DFT results

Hf2TiC3 (P-3m1), dilute Se solute / r2SCAN / enthalpy of solution of Se substituting for C -0.27 eV / ΔH_sol(Se on C site) at saturation 1.62 eV / change in supercell volume on replacing one carbon atom with selenium 14.0 Å3
ordered Zr0.5Ti0.5C (No. 166), dilute solid solution of selenium / r2SCAN / enthalpy of solution of Se substituting for C -0.44 eV / ΔH_sol(Se on C site) at saturation 2.04 eV / change in supercell volume on replacing one carbon atom with selenium 14.0 Å3
Ta2VC2 (No. 166), dilute solid solution of selenium / PBEsol / enthalpy of solution of Se substituting for C 2.37 eV / ΔH_sol(Se on C site) at saturation 3.49 eV / change in supercell volume on replacing one carbon atom with selenium 12.0 Å3